Computed values

Within optB88-vdW, Sn4As3 [R-3m] (+3.6% uniaxial strain along [1-100]) is found to have an elastic strain energy of 7.566 meV/atom and a tension-positive uniaxial stress of 2.275 GPa.
ZnCdSSe [Pmm2] ((010)-plane biaxial strain: +2%) was studied in Stillinger-Weber (force field), where its elastic strain energy equals 7.943 meV/atom and its avg. in-plane stress (+ = tension) equals 2.645 GPa.
WMoS4 [Pm] (-0.5% biaxial strain in the (001) plane) was studied in PET-OMAD-S+D3(BJ) (machine-learned potential), where its elastic strain energy equals 0.802 meV/atom and its avg. in-plane stress (+ = tension) equals -1.595 GPa.
Within PET-OMat-S (machine-learned potential), CuPt-ordered In2PAs [R3m] (+2% biaxial strain in the (0001) plane, other dimensions held) is found to have an elastic strain energy of 8.794 meV/atom and an avg. in-plane stress (+ = tension) of 2.365 GPa.
Within Stillinger-Weber (force field), ordered Cd0.75Zn0.25S [P-43m] ((001)-plane biaxial strain: -0.5%) is found to have an elastic strain energy of 0.403 meV/atom and an avg. in-plane stress (+ = tension) of -0.567 GPa.
Within PET-OMat-S (machine-learned potential), Co3Pd [P-3m1] (+3% uniaxial strain along [0001], other dimensions held) is found to have an elastic strain energy of 9.887 meV/atom and a tension-positive uniaxial stress of 8.389 GPa.
Within PET-OMAD-S (machine-learned potential), AlScYN3 [Cm] (+3% axial strain along [010] at fixed cross-section) is found to have an elastic strain energy of 10.97 meV/atom and a tension-positive uniaxial stress of 10.07 GPa.
Ni2Fe [Cmmm] ((100)-plane biaxial strain: -0.75%) was studied in PET-OMat-S (machine-learned potential), where its elastic strain energy equals 0.788 meV/atom and its avg. in-plane stress (+ = tension) equals -1.585 GPa.
Within MEAM (force field), Ni6CoMn [P4/mmm] (+3% axial strain along [001] at fixed cross-section) is found to have an elastic strain energy of 7.581 meV/atom and a tension-positive uniaxial stress of 7.089 GPa.
Within CHGNet 0.3.0 (machine-learned potential), Ba2NF [P-3m1] (+4.5% equibiaxial strain in (0001), other strain components zero) is found to have an elastic strain energy of 20.48 meV/atom and an avg. in-plane stress (+ = tension) of 2.968 GPa.
ordered Ge0.5625Si0.4375 [P3m1] ((10-10)-plane biaxial strain: +1.5%) was studied in GGA-PBE, where its elastic strain energy equals 4.775 meV/atom and its avg. in-plane stress (+ = tension) equals 2.377 GPa.
Within GFN1-xTB (tight binding), Bi2Se [I41/amd] (+0.5% axial strain in the [001] direction) is found to have an elastic strain energy of 0.201 meV/atom and a tension-positive uniaxial stress of 0.386 GPa.
Nb2CN [Imm2] (+1.5% equibiaxial strain in (001), other strain components zero) was studied in SevenNet-0 (machine-learned potential), where its elastic strain energy equals 11.28 meV/atom and its avg. in-plane stress (+ = tension) equals 10.07 GPa.
Within MEAM (force field), Ni7Co2Mn3 [P2/m] ((001)-plane biaxial strain: -0.8%) is found to have an elastic strain energy of 1.365 meV/atom and an avg. in-plane stress (+ = tension) of -2.447 GPa.
RuZrN2 [R-3m] (+1.5% axial strain in the [11-20] direction) was studied in optB88-vdW, where its elastic strain energy equals 3.193 meV/atom and its tension-positive uniaxial stress equals 6.479 GPa.
Within PET-MAD-S 1.6 (machine-learned potential), PdTi2ZrSi4 [Pm] (-1.5% axial strain in the [010] direction) is found to have an elastic strain energy of 1.703 meV/atom and a tension-positive uniaxial stress of -2.335 GPa.
cubic TiSrO3 [Pm-3m] ((001)-plane biaxial strain: +2%) was studied in PET-MAD-S 1.6 (machine-learned potential), where its elastic strain energy equals 10.28 meV/atom and its avg. in-plane stress (+ = tension) equals 6.677 GPa.
Sn3C2Ge [I-4m2] (+1.5% uniaxial strain along [110]) was studied in RPBE, where its elastic strain energy equals 1.274 meV/atom and its tension-positive uniaxial stress equals 1.431 GPa.
NbTiVO6 [Cm] ((001)-plane biaxial strain: +1.5%) was studied in MACE-MPA-0 (machine-learned potential), where its elastic strain energy equals 3.786 meV/atom and its avg. in-plane stress (+ = tension) equals 3.346 GPa.
Within PET-OMAD-S (machine-learned potential), TiO2(B) [C2/m] (+2% axial strain along [010] at fixed cross-section) is found to have an elastic strain energy of 4.351 meV/atom and a tension-positive uniaxial stress of 5.775 GPa.
A freestanding sheet of Ge2PBr (uniaxially strained by +2.4% along a shortest lattice vector) was studied in PET-OMat-S (machine-learned potential), where its elastic strain energy equals 2.800 meV/atom and its uniaxial membrane stress (negative in compression) equals 1.666 N/m.
Within MACE-MPA-0 (machine-learned potential), PtCoFe2 [Pmm2] ((001)-plane biaxial strain: +1.6%) is found to have an elastic strain energy of 1.623 meV/atom and an avg. in-plane stress (+ = tension) of 1.246 GPa.
Within GFN1-xTB (tight binding), Al4P2AsSb [Pmm2] (+0.5% uniaxial strain along [100]) is found to have an elastic strain energy of 0.153 meV/atom and a tension-positive uniaxial stress of 0.438 GPa.
Ga5N2As3 [C2] (-3% biaxial strain in the (100) plane) was studied in PET-OMat-S (machine-learned potential), where its elastic strain energy equals 17.79 meV/atom and its avg. in-plane stress (+ = tension) equals -5.442 GPa.
A freestanding sheet of Ge2PtS3Se3 (biaxial in-plane strain ε = +2%) was studied in GGA-PBE, where its elastic strain energy equals 8.590 meV/atom and its mean normal membrane stress (tension positive) equals 1.899 N/m.
4H-Au [P63/mmc] (-0.75% uniaxial strain along [0001]) was studied in EAM (force field), where its elastic strain energy equals 0.369 meV/atom and its tension-positive uniaxial stress equals -0.924 GPa.
Sb2S3 [R-3m] (+1% biaxial strain in the (0001) plane) was studied in PBE+D3(BJ), where its elastic strain energy equals 1.565 meV/atom and its avg. in-plane stress (+ = tension) equals 1.060 GPa.
Within DFT-LDA, AlInPSb [R3m] ((0001)-plane biaxial strain: -2%) is found to have an elastic strain energy of 9.245 meV/atom and an avg. in-plane stress (+ = tension) of -2.866 GPa.
Within CHGNet 0.3.0+D3(BJ) (machine-learned potential), MoZrO5 [Pm] ((010)-plane biaxial strain: +0.5%) is found to have an elastic strain energy of 0.591 meV/atom and an avg. in-plane stress (+ = tension) of 1.308 GPa.
perovskite-type NbRbO3 [Amm2] ((001)-plane biaxial strain: -3%) was studied in GGA-PBEsol, where its elastic strain energy equals 26.75 meV/atom and its avg. in-plane stress (+ = tension) equals -10.71 GPa.
ordered Ga0.5Al0.5P [P3m1] (+2% axial strain along [1-100] at fixed cross-section) was studied in r²SCAN, where its elastic strain energy equals 4.158 meV/atom and its tension-positive uniaxial stress equals 3.220 GPa.
WO3 [Pm-3m] ((001)-plane biaxial strain: +0.75%) was studied in GGA-PBEsol, where its elastic strain energy equals 3.230 meV/atom and its avg. in-plane stress (+ = tension) equals 4.950 GPa.